DFT results

crystal  system  theory  remark  result
adsorbate-free Si(001)-2×1 with SB steps in the rebonded configuration  reaction AsH3(g) → AsH2* + H* (dissociative adsorption) at the two atoms of the upper terrace's last dimer (bare Si and bare Si), cell cross-section 4.73 nm² parallel to the surface  HSE06-D3(BJ)//r2SCAN+rVV10  r2SCAN+rVV10 missed its lab check on barriers; the steps were kept buckled, though a level form with spins is lower in some methods  activation barrier from the adsorbed state 0.59 eV; transition state energy with respect to the isolated reactants -0.42 eV; reverse barrier 2.07 eV
amorphous SiO2 surface with an OH density of 4.1 nm⁻²  reaction O-[C3H9Si]* + Ru(acac)3 → O-Ru(acac)2* + [C3H9Si]acac (Ru(acac)3 = tris(acetylacetonato)ruthenium) at a full inhibitor layer of (dimethylamino)trimethylsilane (bound by SiMe3(NMe2) + H* → SiC3H9* + C2H7N; 2.8 per nm²), cell footprint 1.45 nm²  r2SCAN+rVV10  not checked against measurements; crowded by its periodic images; from a constrained structure, not a true saddle; one patch of a glass that a learned potential made; the slab has a lower form  Ea from the adsorbed state 4.08 eV